Computed values

With derived from HSE06 and from an estimate of the branch point (r²SCAN+rVV10), we obtain for tetragonal CdCaAsF (space group P4/nmm, no. 129) a shifted BPE referenced to the top of the valence band of -0.15 eV.